Relaxed structures from a DFT study of these cases:
- MoCl5 adsorbed on a full inhibitor layer of phenylphosphonic acid (bound by PhPO3H2 → PC6H6O3* + ½ H2; 4.5 per nm²) on bare TiN(100)
- the reaction MoCl5 → MoCl4* + Cl* at a full inhibitor layer of phenylphosphonic acid (bound by PhPO3H2 → PC6H6O3* + ½ H2; 4.5 per nm²) on bare TiN(100)
- the reaction [C6H5O3P]H* + MoCl5 → [C6H5O3P]MoCl4* + HCl at a full inhibitor layer of phenylphosphonic acid (bound by PhPO3H2 → PC6H6O3* + ½ H2; 4.5 per nm²) on bare TiN(100)
- MoCl5 adsorbed on a full inhibitor layer of phenylphosphonic acid (bound by PhPO3H2 → PC6H6O3* + ½ H2; 4.5 per nm²), less one molecule per cell, on bare TiN(100)
- the reaction MoCl5 → MoCl4* + Cl* at a full inhibitor layer of phenylphosphonic acid (bound by PhPO3H2 → PC6H6O3* + ½ H2; 4.5 per nm²), less one molecule per cell, on bare TiN(100)
- the reaction [C6H5O3P]H* + MoCl5 → [C6H5O3P]MoCl4* + HCl at a full inhibitor layer of phenylphosphonic acid (bound by PhPO3H2 → PC6H6O3* + ½ H2; 4.5 per nm²), less one molecule per cell, on bare TiN(100)

They can include metastable forms and reference structures, such as a clean host or a free molecule. Learned potentials proposed many of the starting structures, and made any amorphous part.

A slab (C48Cl5H48MoN80O24P8Ti80, net moment 1.9 μB), relaxed in r2SCAN+rVV10 with the first 80 atoms held:
294
Lattice="13.3585 0 0 0 13.3585 0 0 0 32.5" pbc="T T F"
N 0 0 6
N 6.679 0 6
Ti 4.676 0.668 6
Ti 11.355 0.668 6
N 2.672 1.336 6
N 9.351 1.336 6
Ti 0.668 2.004 6
Ti 7.347 2.004 6
N 5.343 2.672 6
N 12.023 2.672 6
Ti 3.34 3.34 6
Ti 10.019 3.34 6
N 1.336 4.008 6
N 8.015 4.008 6
Ti 6.011 4.676 6
Ti 12.691 4.676 6
N 4.008 5.343 6
N 10.687 5.343 6
Ti 2.004 6.011 6
Ti 8.683 6.011 6
N 0 6.679 6
N 6.679 6.679 6
Ti 4.676 7.347 6
Ti 11.355 7.347 6
N 2.672 8.015 6
N 9.351 8.015 6
Ti 0.668 8.683 6
Ti 7.347 8.683 6
N 5.343 9.351 6
N 12.023 9.351 6
Ti 3.34 10.019 6
Ti 10.019 10.019 6
N 1.336 10.687 6
N 8.015 10.687 6
Ti 6.011 11.355 6
Ti 12.691 11.355 6
N 4.008 12.023 6
N 10.687 12.023 6
Ti 2.004 12.691 6
Ti 8.683 12.691 6
Ti 0 0 8.112
Ti 6.679 0 8.112
N 4.676 0.668 8.112
N 11.355 0.668 8.112
Ti 2.672 1.336 8.112
Ti 9.351 1.336 8.112
N 0.668 2.004 8.112
N 7.347 2.004 8.112
Ti 5.343 2.672 8.112
Ti 12.023 2.672 8.112
N 3.34 3.34 8.112
N 10.019 3.34 8.112
Ti 1.336 4.008 8.112
Ti 8.015 4.008 8.112
N 6.011 4.676 8.112
N 12.691 4.676 8.112
Ti 4.008 5.343 8.112
Ti 10.687 5.343 8.112
N 2.004 6.011 8.112
N 8.683 6.011 8.112
Ti 0 6.679 8.112
Ti 6.679 6.679 8.112
N 4.676 7.347 8.112
N 11.355 7.347 8.112
Ti 2.672 8.015 8.112
Ti 9.351 8.015 8.112
N 0.668 8.683 8.112
N 7.347 8.683 8.112
Ti 5.343 9.351 8.112
Ti 12.023 9.351 8.112
N 3.34 10.019 8.112
N 10.019 10.019 8.112
Ti 1.336 10.687 8.112
Ti 8.015 10.687 8.112
N 6.011 11.355 8.112
N 12.691 11.355 8.112
Ti 4.008 12.023 8.112
Ti 10.687 12.023 8.112
N 2.004 12.691 8.112
N 8.683 12.691 8.112
N 6.684 0.001 10.243
Ti 4.677 0.681 10.216
Ti 11.371 0.668 10.249
Ti 0.661 2.011 10.25
Ti 7.358 2 10.225
Ti 3.334 3.326 10.214
Ti 10.015 3.339 10.247
Ti 6.028 4.654 10.213
Ti 12.687 4.672 10.228
N 4.006 5.339 10.235
Ti 1.976 6 10.215
Ti 8.685 6.011 10.23
N 6.682 6.675 10.227
Ti 4.692 7.343 10.208
Ti 11.342 7.341 10.233
N 2.668 8.011 10.23
Ti 0.646 8.692 10.209
Ti 7.366 8.679 10.212
N 5.343 9.356 10.233
Ti 3.319 10.029 10.214
Ti 10.027 10.024 10.233
N 8.024 10.687 10.242
Ti 6.036 11.36 10.207
Ti 12.693 11.362 10.239
N 4.007 12.027 10.237
Ti 1.98 12.706 10.221
Ti 8.695 12.693 10.224
N -0.001 0.004 10.286
N 2.667 1.336 10.256
N 9.361 1.335 10.27
N 5.347 2.667 10.252
N 12.02 2.674 10.276
N 1.335 4.005 10.266
N 8.02 4.006 10.27
N 10.683 5.341 10.273
N 13.349 6.681 10.253
N 9.353 8.017 10.271
N 12.016 9.353 10.264
N 1.332 10.691 10.253
N 10.693 12.027 10.275
Ti 4.014 5.343 12.221
Ti 2.682 8.012 12.212
Ti 5.334 9.352 12.221
Ti 4.013 12.027 12.224
N 4.661 0.652 12.28
N 11.381 0.677 12.323
N 0.659 2.008 12.348
N 7.359 2.008 12.292
N 3.37 3.349 12.274
N 9.992 3.331 12.331
N 5.978 4.664 12.265
N 12.711 4.688 12.285
N 2.018 6.029 12.337
N 8.684 6.021 12.304
Ti 6.653 6.692 12.302
N 11.318 7.342 12.295
N 4.657 7.354 12.334
N 0.695 8.684 12.263
N 7.32 8.679 12.283
N 10.031 10.025 12.309
Ti 8.005 10.691 12.341
N 5.996 11.343 12.313
N 12.679 11.35 12.317
N 2.038 12.693 12.287
N 8.678 12.678 12.301
Ti 9.342 1.33 12.392
Ti 2.663 1.361 12.369
Ti 5.343 2.634 12.358
Ti 12.035 2.677 12.399
Ti 1.363 4.043 12.408
Ti 7.989 4.014 12.414
Ti 10.666 5.356 12.432
Ti 0.007 6.666 12.381
Ti 9.326 8.025 12.407
Ti 12.017 9.357 12.4
N 3.354 10.013 12.353
Ti 1.363 10.661 12.393
Ti 10.69 12.031 12.408
Ti 6.688 13.332 12.358
Ti 0.032 13.341 12.471
O 6.639 0.097 14.305
O 6.6 6.545 14.312
O 13.208 6.829 14.315
O 12.174 9.146 14.342
O 1.284 10.756 14.343
O 9.415 1.092 14.439
O 2.603 1.616 14.415
O 5.412 2.303 14.447
O 11.947 2.947 14.45
O 1.674 3.979 14.395
O 7.69 4.269 14.393
O 10.774 5.171 14.397
O 8.042 10.56 14.35
O 0.306 13.072 14.443
O 9.086 8.258 14.499
O 10.621 12.257 14.492
H 3.573 0.662 15.047
H 6.56 7.806 14.998
P 5.696 0.952 15.13
H 5.273 3.685 15.108
P 6.769 5.242 15.11
H 2.063 7.452 15.099
H 9.529 2.419 15.175
H 13.149 2.432 15.24
P 1.928 2.733 15.239
P 12.629 7.947 15.18
P 8.139 9.263 15.174
P 0.628 11.801 15.247
H 8.115 11.833 15.205
O 4.385 0.104 15.275
P 11.073 3.941 15.26
O 5.315 4.678 15.272
O 6.665 8.764 15.325
H 11.856 11.597 15.347
P 9.745 13.222 15.319
H 10.536 7.69 15.514
O 9.765 3.24 15.702
H 3.362 10.971 15.663
O 0.589 2.199 15.806
O 8.471 12.521 15.836
O 12.643 11.338 15.9
O 11.37 7.502 16.003
H 12.382 0.81 16.066
H 0.236 5.259 16.057
H 9.37 6.029 16.092
C 1.843 7.873 16.076
H 10.704 10.038 16.203
H 7.358 3.043 16.356
C 0.531 8.248 16.386
H 2.8 5.21 16.471
C 2.978 11.331 16.609
C 2.806 3.079 16.743
C 7.342 5.711 16.719
C 1.694 11.875 16.678
C 6.292 1.227 16.787
C 11.786 4.388 16.831
H 3.857 7.683 16.796
C 8.679 9.669 16.817
C 10.461 0.356 16.875
C 13.012 5.045 16.945
C 8.668 6.101 16.911
C 11.772 0.81 16.953
C 2.838 7.973 17.035
C 10.004 10.054 17.027
C 7.022 2.364 17.126
C 2.993 4.396 17.159
H 2.851 1.001 17.346
H 5.391 12.784 17.522
C 3.021 2.03 17.645
H 5.415 5.46 17.623
C 0.225 8.716 17.663
H 6.746 9.379 17.722
H 4.71 10.722 17.707
C 5.956 0.308 17.781
C 6.433 5.787 17.775
C 3.736 11.196 17.763
H 10.121 3.559 17.909
H 12.559 8.962 17.91
C 7.769 9.701 17.875
C 1.182 12.253 17.924
C 9.685 0.286 18.036
C 11.056 4.094 17.988
H 0.161 12.596 17.998
H 8.67 13.279 17.991
C 12.305 1.218 18.167
H 13.316 1.605 18.202
C 0.115 5.435 18.192
C 9.077 6.564 18.155
H 1.052 5.966 18.279
H 10.106 6.872 18.293
C 2.522 8.436 18.308
C 10.418 10.467 18.282
H 11.439 10.799 18.429
C 7.342 2.617 18.454
C 3.383 4.659 18.466
C 1.22 8.807 18.624
H 7.878 3.523 18.711
H 3.494 5.684 18.802
C 3.415 2.304 18.946
C 6.849 6.232 19.021
C 3.238 11.612 18.991
C 6.3 0.548 19.103
H 3.295 8.516 19.061
C 8.192 10.111 19.134
C 1.956 12.143 19.069
C 11.529 4.482 19.232
C 8.171 6.624 19.208
C 10.234 0.66 19.254
C 11.541 1.127 19.324
C 12.733 5.162 19.337
C 9.512 10.49 19.338
C 6.965 1.721 19.446
C 3.594 3.62 19.362
H 3.57 1.486 19.638
H 0.996 9.149 19.628
H 6.154 6.26 19.852
H 3.816 11.46 19.896
H 6.02 13.191 19.868
H 7.49 10.119 19.958
H 1.542 12.418 20.032
H 10.947 4.254 20.118
H 9.632 0.587 20.152
H 8.489 6.979 20.181
H 11.961 1.434 20.274
H 13.1 5.482 20.304
H 9.836 10.814 20.32
H 3.882 3.847 20.383
H 7.194 1.934 20.483
Cl 5.294 8.88 20.821
Cl 2.082 6.575 21.327
Cl 2.37 9.787 21.964
Cl 5.145 5.919 22.235
Mo 3.756 7.855 22.18
Cl 3.897 8.116 24.397

A slab (C48Cl5H48MoN80O24P8Ti80, net moment 1.9 μB), relaxed in r2SCAN+rVV10 with the first 80 atoms held:
294
Lattice="13.3585 0 0 0 13.3585 0 0 0 32.5" pbc="T T F"
N 0 0 6
N 6.679 0 6
Ti 4.676 0.668 6
Ti 11.355 0.668 6
N 2.672 1.336 6
N 9.351 1.336 6
Ti 0.668 2.004 6
Ti 7.347 2.004 6
N 5.343 2.672 6
N 12.023 2.672 6
Ti 3.34 3.34 6
Ti 10.019 3.34 6
N 1.336 4.008 6
N 8.015 4.008 6
Ti 6.011 4.676 6
Ti 12.691 4.676 6
N 4.008 5.343 6
N 10.687 5.343 6
Ti 2.004 6.011 6
Ti 8.683 6.011 6
N 0 6.679 6
N 6.679 6.679 6
Ti 4.676 7.347 6
Ti 11.355 7.347 6
N 2.672 8.015 6
N 9.351 8.015 6
Ti 0.668 8.683 6
Ti 7.347 8.683 6
N 5.343 9.351 6
N 12.023 9.351 6
Ti 3.34 10.019 6
Ti 10.019 10.019 6
N 1.336 10.687 6
N 8.015 10.687 6
Ti 6.011 11.355 6
Ti 12.691 11.355 6
N 4.008 12.023 6
N 10.687 12.023 6
Ti 2.004 12.691 6
Ti 8.683 12.691 6
Ti 0 0 8.112
Ti 6.679 0 8.112
N 4.676 0.668 8.112
N 11.355 0.668 8.112
Ti 2.672 1.336 8.112
Ti 9.351 1.336 8.112
N 0.668 2.004 8.112
N 7.347 2.004 8.112
Ti 5.343 2.672 8.112
Ti 12.023 2.672 8.112
N 3.34 3.34 8.112
N 10.019 3.34 8.112
Ti 1.336 4.008 8.112
Ti 8.015 4.008 8.112
N 6.011 4.676 8.112
N 12.691 4.676 8.112
Ti 4.008 5.343 8.112
Ti 10.687 5.343 8.112
N 2.004 6.011 8.112
N 8.683 6.011 8.112
Ti 0 6.679 8.112
Ti 6.679 6.679 8.112
N 4.676 7.347 8.112
N 11.355 7.347 8.112
Ti 2.672 8.015 8.112
Ti 9.351 8.015 8.112
N 0.668 8.683 8.112
N 7.347 8.683 8.112
Ti 5.343 9.351 8.112
Ti 12.023 9.351 8.112
N 3.34 10.019 8.112
N 10.019 10.019 8.112
Ti 1.336 10.687 8.112
Ti 8.015 10.687 8.112
N 6.011 11.355 8.112
N 12.691 11.355 8.112
Ti 4.008 12.023 8.112
Ti 10.687 12.023 8.112
N 2.004 12.691 8.112
N 8.683 12.691 8.112
N 6.684 0 10.239
Ti 4.676 0.681 10.215
Ti 11.371 0.67 10.249
Ti 7.356 2 10.224
Ti 3.334 3.326 10.216
Ti 10.016 3.339 10.247
Ti 6.028 4.656 10.215
Ti 12.687 4.674 10.232
N 4.006 5.339 10.237
Ti 1.976 5.999 10.217
Ti 8.684 6.009 10.232
N 6.683 6.675 10.232
Ti 4.693 7.342 10.211
Ti 11.345 7.341 10.236
N 2.669 8.011 10.231
Ti 0.646 8.692 10.21
Ti 7.365 8.678 10.214
N 5.342 9.355 10.234
Ti 3.32 10.029 10.216
Ti 10.028 10.023 10.232
N 8.024 10.686 10.24
Ti 6.034 11.359 10.207
Ti 12.693 11.363 10.239
N 4.007 12.027 10.238
Ti 1.98 12.705 10.223
Ti 8.697 12.692 10.221
N -0.001 0.005 10.287
N 2.666 1.336 10.256
N 9.36 1.336 10.269
Ti 0.661 2.012 10.251
N 5.346 2.668 10.253
N 12.021 2.675 10.278
N 1.334 4.005 10.267
N 8.02 4.005 10.27
N 10.683 5.341 10.274
N 13.35 6.681 10.258
N 9.354 8.016 10.27
N 12.017 9.353 10.265
N 1.332 10.691 10.254
N 10.693 12.027 10.274
Ti 4.015 5.342 12.224
Ti 2.683 8.012 12.21
Ti 5.335 9.35 12.222
Ti 4.013 12.028 12.228
N 4.662 0.652 12.274
N 11.381 0.678 12.323
N 7.357 2.006 12.293
N 3.371 3.348 12.276
N 9.99 3.329 12.328
N 5.978 4.663 12.266
N 12.713 4.69 12.293
N 2.019 6.03 12.339
N 8.683 6.02 12.307
Ti 6.655 6.689 12.314
N 11.321 7.341 12.304
N 4.659 7.353 12.34
N 0.696 8.686 12.261
N 7.32 8.677 12.285
N 10.031 10.027 12.306
Ti 8.004 10.693 12.339
N 5.995 11.341 12.309
N 12.679 11.352 12.317
N 2.038 12.693 12.289
N 8.678 12.677 12.297
Ti 6.69 13.329 12.349
Ti 9.339 1.331 12.39
Ti 2.66 1.364 12.368
N 0.658 2.01 12.351
Ti 5.344 2.628 12.361
Ti 12.036 2.676 12.405
Ti 1.362 4.046 12.41
Ti 7.987 4.011 12.414
Ti 10.665 5.358 12.434
Ti 0.012 6.67 12.395
Ti 9.325 8.027 12.397
Ti 12.017 9.359 12.402
N 3.354 10.013 12.356
Ti 1.363 10.66 12.395
Ti 10.689 12.032 12.405
Ti 0.033 13.34 12.472
O 6.638 0.072 14.294
O 6.616 6.526 14.332
O 13.254 6.865 14.337
O 12.175 9.158 14.341
O 8.034 10.567 14.341
O 1.274 10.749 14.344
O 9.407 1.097 14.43
O 2.599 1.618 14.413
O 1.682 3.986 14.395
O 7.677 4.239 14.389
O 10.755 5.161 14.392
O 0.311 13.072 14.441
O 5.404 2.275 14.454
O 11.932 2.946 14.46
O 9.096 8.272 14.485
O 10.62 12.266 14.486
H 3.554 0.619 15.019
H 6.589 7.796 15.022
P 5.676 0.91 15.114
H 5.262 3.664 15.111
P 6.766 5.213 15.118
O 4.365 0.047 15.203
H 9.494 2.425 15.173
H 13.146 2.447 15.246
P 1.931 2.738 15.238
P 12.585 7.947 15.186
P 8.153 9.277 15.173
P 0.62 11.797 15.248
H 8.106 11.855 15.206
P 11.047 3.937 15.265
O 5.307 4.657 15.271
O 6.689 8.758 15.337
H 11.845 11.607 15.341
P 9.746 13.232 15.315
H 2.077 7.617 15.397
H 10.466 7.702 15.391
O 9.739 3.238 15.708
H 3.32 10.889 15.683
O 0.591 2.214 15.807
O 8.475 12.531 15.839
O 11.28 7.465 15.902
O 12.631 11.347 15.896
H 9.314 6.148 16.042
H 12.389 0.814 16.054
H 0.221 5.221 16.056
H 10.75 10.023 16.201
C 1.707 7.951 16.362
H 7.235 3.012 16.486
H 2.779 5.212 16.51
C 0.35 8.25 16.519
C 2.945 11.272 16.624
C 2.818 3.076 16.741
C 7.349 5.642 16.737
C 1.68 11.859 16.682
C 6.243 1.127 16.788
C 11.753 4.39 16.837
C 8.71 9.711 16.8
C 10.465 0.378 16.865
C 11.777 0.827 16.94
C 12.995 5.016 16.945
C 8.645 6.134 16.891
C 10.037 10.085 17.011
C 6.926 2.267 17.205
C 2.986 4.388 17.182
H 2.906 0.986 17.3
H 3.611 7.785 17.347
H 5.434 12.594 17.386
C 2.557 8.025 17.454
C 3.059 2.012 17.619
C 5.946 0.126 17.715
H 5.499 5.172 17.715
H 6.76 9.513 17.676
H 4.652 10.625 17.74
C 6.494 5.575 17.836
C 13.218 8.632 17.766
C 7.787 9.809 17.84
C 3.695 11.131 17.781
H 10.066 3.611 17.919
H 12.16 8.81 17.89
C 1.177 12.274 17.919
C 9.686 0.325 18.025
C 11.017 4.119 17.995
H 0.169 12.652 17.984
H 8.672 13.316 17.982
C 9.072 6.579 18.133
C 12.309 1.244 18.151
H 13.322 1.627 18.185
C 0.113 5.388 18.192
H 10.076 6.97 18.241
H 1.063 5.894 18.274
C 10.435 10.549 18.255
H 11.459 10.871 18.402
C 7.237 2.434 18.549
C 3.379 4.633 18.492
C 2.056 8.397 18.698
C 3.459 2.265 18.923
H 7.747 3.334 18.87
H 3.486 5.65 18.855
C 0.715 8.715 18.852
C 3.215 11.595 19
C 6.271 0.284 19.053
C 6.935 5.99 19.085
C 8.19 10.264 19.089
C 1.95 12.168 19.065
C 10.233 0.707 19.241
C 11.504 4.492 19.238
C 8.217 6.507 19.229
C 11.542 1.168 19.307
C 12.732 5.131 19.34
C 9.514 10.629 19.295
C 3.612 3.576 19.363
C 6.887 1.458 19.475
H 3.638 1.436 19.596
H 2.711 8.415 19.557
Cl 5.297 8.68 19.696
H 0.336 8.996 19.828
H 6.025 12.864 19.768
H 6.267 5.924 19.936
H 7.471 10.333 19.897
H 3.81 11.477 19.899
H 1.55 12.495 20.018
H 9.629 0.643 20.138
H 10.919 4.28 20.126
H 8.551 6.856 20.2
H 11.963 1.48 20.256
H 13.118 5.433 20.307
H 9.826 10.995 20.267
H 3.901 3.785 20.387
H 7.11 1.604 20.526
Cl 3.724 6.643 21.653
Mo 4.654 8.838 21.874
Cl 5.618 11.034 21.924
Cl 2.606 9.699 22.308
Cl 6.041 8.139 23.503

A slab (C48H48N80O24P8Ti80), relaxed in r2SCAN+rVV10 with the first 80 atoms held:
288
Lattice="13.3585 0 0 0 13.3585 0 0 0 27.5" pbc="T T F"
N 0 0 6
N 6.679 0 6
Ti 4.676 0.668 6
Ti 11.355 0.668 6
N 2.672 1.336 6
N 9.351 1.336 6
Ti 0.668 2.004 6
Ti 7.347 2.004 6
N 5.343 2.672 6
N 12.023 2.672 6
Ti 3.34 3.34 6
Ti 10.019 3.34 6
N 1.336 4.008 6
N 8.015 4.008 6
Ti 6.011 4.676 6
Ti 12.691 4.676 6
N 4.008 5.343 6
N 10.687 5.343 6
Ti 2.004 6.011 6
Ti 8.683 6.011 6
N 0 6.679 6
N 6.679 6.679 6
Ti 4.676 7.347 6
Ti 11.355 7.347 6
N 2.672 8.015 6
N 9.351 8.015 6
Ti 0.668 8.683 6
Ti 7.347 8.683 6
N 5.343 9.351 6
N 12.023 9.351 6
Ti 3.34 10.019 6
Ti 10.019 10.019 6
N 1.336 10.687 6
N 8.015 10.687 6
Ti 6.011 11.355 6
Ti 12.691 11.355 6
N 4.008 12.023 6
N 10.687 12.023 6
Ti 2.004 12.691 6
Ti 8.683 12.691 6
Ti 0 0 8.112
Ti 6.679 0 8.112
N 4.676 0.668 8.112
N 11.355 0.668 8.112
Ti 2.672 1.336 8.112
Ti 9.351 1.336 8.112
N 0.668 2.004 8.112
N 7.347 2.004 8.112
Ti 5.343 2.672 8.112
Ti 12.023 2.672 8.112
N 3.34 3.34 8.112
N 10.019 3.34 8.112
Ti 1.336 4.008 8.112
Ti 8.015 4.008 8.112
N 6.011 4.676 8.112
N 12.691 4.676 8.112
Ti 4.008 5.343 8.112
Ti 10.687 5.343 8.112
N 2.004 6.011 8.112
N 8.683 6.011 8.112
Ti 0 6.679 8.112
Ti 6.679 6.679 8.112
N 4.676 7.347 8.112
N 11.355 7.347 8.112
Ti 2.672 8.015 8.112
Ti 9.351 8.015 8.112
N 0.668 8.683 8.112
N 7.347 8.683 8.112
Ti 5.343 9.351 8.112
Ti 12.023 9.351 8.112
N 3.34 10.019 8.112
N 10.019 10.019 8.112
Ti 1.336 10.687 8.112
Ti 8.015 10.687 8.112
N 6.011 11.355 8.112
N 12.691 11.355 8.112
Ti 4.008 12.023 8.112
Ti 10.687 12.023 8.112
N 2.004 12.691 8.112
N 8.683 12.691 8.112
N 6.684 0.001 10.242
Ti 4.677 0.68 10.217
Ti 7.359 1.999 10.228
N 5.347 2.667 10.249
Ti 3.335 3.325 10.213
Ti 6.027 4.654 10.215
Ti 12.687 4.673 10.23
N 4.006 5.339 10.232
Ti 1.975 6 10.216
Ti 8.685 6.011 10.233
N 6.682 6.674 10.226
Ti 4.692 7.343 10.206
Ti 11.343 7.341 10.237
N 2.668 8.011 10.228
Ti 0.646 8.692 10.208
Ti 7.365 8.678 10.214
N 5.343 9.355 10.231
Ti 3.32 10.028 10.213
Ti 10.026 10.024 10.235
N 1.332 10.691 10.25
N 8.024 10.687 10.24
Ti 6.036 11.36 10.208
Ti 12.693 11.361 10.24
N 4.007 12.027 10.234
Ti 1.981 12.705 10.221
Ti 8.694 12.693 10.227
N -0.001 0.004 10.283
Ti 11.37 0.668 10.251
N 2.667 1.336 10.252
N 9.361 1.335 10.269
Ti 0.661 2.011 10.253
N 12.02 2.674 10.273
Ti 10.014 3.339 10.251
N 1.334 4.005 10.262
N 8.02 4.005 10.269
N 10.683 5.341 10.273
N 13.349 6.681 10.253
N 9.353 8.016 10.269
N 12.015 9.352 10.261
N 10.693 12.027 10.273
Ti 4.011 5.343 12.215
Ti 2.681 8.012 12.206
Ti 5.335 9.352 12.218
Ti 4.011 12.025 12.218
N 4.662 0.65 12.288
N 11.379 0.675 12.328
N 7.358 2.006 12.299
Ti 5.345 2.635 12.343
N 3.369 3.349 12.276
N 9.994 3.331 12.339
N 5.978 4.663 12.275
N 12.71 4.689 12.293
N 2.018 6.031 12.342
N 8.681 6.02 12.311
Ti 6.653 6.687 12.292
N 11.321 7.343 12.306
N 4.657 7.354 12.334
N 0.693 8.684 12.265
N 7.321 8.678 12.29
N 10.029 10.024 12.314
Ti 8.007 10.692 12.329
N 5.995 11.342 12.316
N 12.681 11.351 12.319
N 2.037 12.691 12.292
N 8.679 12.678 12.307
Ti 6.687 13.332 12.348
Ti 9.342 1.328 12.38
Ti 2.662 1.361 12.351
N 0.662 2.01 12.354
Ti 12.036 2.676 12.384
Ti 1.361 4.043 12.388
Ti 7.991 4.014 12.398
Ti 10.666 5.355 12.415
Ti 0.006 6.669 12.371
Ti 9.326 8.024 12.387
Ti 12.016 9.358 12.381
N 3.353 10.013 12.357
Ti 1.36 10.661 12.374
Ti 10.69 12.03 12.392
Ti 0.032 13.34 12.444
O 6.639 0.089 14.322
O 6.576 6.54 14.328
O 13.226 6.851 14.342
O 2.61 1.613 14.428
O 1.688 3.991 14.408
O 7.7 4.272 14.419
O 10.771 5.173 14.417
O 12.173 9.17 14.357
O 8.038 10.567 14.366
O 1.27 10.736 14.355
O 9.418 1.091 14.463
O 5.419 2.31 14.464
O 11.956 2.943 14.467
O 9.078 8.252 14.529
O 10.627 12.245 14.511
O 0.307 13.073 14.459
H 6.539 7.799 14.972
H 3.583 0.687 15.05
P 5.708 0.958 15.133
H 5.294 3.666 15.111
P 6.77 5.239 15.114
H 9.539 2.408 15.193
H 13.147 2.447 15.244
P 1.927 2.734 15.227
H 2.062 7.46 15.186
P 12.619 7.968 15.175
P 8.117 9.26 15.162
P 0.614 11.793 15.234
H 8.118 11.832 15.219
O 4.388 0.137 15.334
P 11.075 3.938 15.255
O 5.334 4.654 15.335
O 6.641 8.762 15.306
P 9.752 13.214 15.32
H 11.849 11.585 15.366
H 10.53 7.704 15.505
H 3.342 10.943 15.633
O 9.782 3.226 15.729
O 0.591 2.214 15.815
O 12.64 11.339 15.925
O 8.482 12.512 15.859
H 0.222 5.286 16.022
O 11.36 7.522 16.007
H 12.387 0.818 16.058
H 9.383 6.002 16.09
C 1.82 7.882 16.157
H 7.397 3.047 16.326
H 10.66 10.044 16.319
C 0.505 8.273 16.425
H 2.783 5.201 16.494
C 2.98 11.319 16.581
C 2.805 3.073 16.746
C 7.355 5.733 16.728
C 1.699 11.864 16.667
C 6.334 1.242 16.789
C 11.802 4.391 16.831
C 8.609 9.659 16.834
C 10.48 0.342 16.883
C 13.02 5.063 16.922
C 8.688 6.093 16.913
H 3.812 7.664 16.922
C 11.786 0.806 16.951
C 7.073 2.377 17.109
C 2.793 7.968 17.141
C 9.921 10.043 17.11
C 2.991 4.384 17.174
H 2.887 0.992 17.318
H 5.452 12.804 17.55
C 3.047 2.017 17.631
H 5.428 5.539 17.639
H 6.644 9.357 17.636
H 4.75 10.757 17.639
C 0.179 8.759 17.688
C 3.77 11.215 17.717
C 6.017 0.331 17.797
C 6.453 5.844 17.786
H 10.176 3.533 17.936
H 12.514 9.036 17.904
C 7.655 9.677 17.851
C 1.219 12.274 17.912
C 11.103 4.085 18
H 0.202 12.626 17.999
H 8.708 13.242 18.012
C 9.72 0.256 18.052
C 12.328 1.215 18.162
H 13.333 1.619 18.184
C 0.143 5.458 18.16
H 1.073 6.004 18.222
C 9.117 6.557 18.15
H 10.154 6.842 18.278
C 7.419 2.64 18.429
C 2.454 8.439 18.405
C 10.274 10.441 18.39
C 3.403 4.637 18.475
H 11.286 10.781 18.585
H 7.968 3.544 18.666
C 1.151 8.84 18.675
H 3.512 5.663 18.811
C 3.469 2.277 18.925
C 3.306 11.676 18.942
C 6.887 6.297 19.024
C 2.025 12.205 19.039
C 6.387 0.578 19.11
C 8.014 10.073 19.134
C 11.595 4.474 19.238
C 8.22 6.652 19.207
H 3.212 8.503 19.178
C 10.277 0.626 19.268
C 11.578 1.109 19.327
C 12.791 5.171 19.32
C 7.06 1.751 19.433
C 3.646 3.588 19.351
C 9.322 10.453 19.404
H 3.656 1.451 19.6
H 0.89 9.212 19.659
H 6.184 6.364 19.848
H 3.932 11.598 19.825
H 7.271 10.074 19.923
H 6.128 13.222 19.884
H 1.639 12.542 19.995
H 11.035 4.231 20.134
H 9.682 0.544 20.171
H 8.56 7.013 20.17
H 12.004 1.423 20.273
H 13.176 5.491 20.282
H 3.966 3.79 20.367
H 9.599 10.777 20.401
H 7.323 1.963 20.464
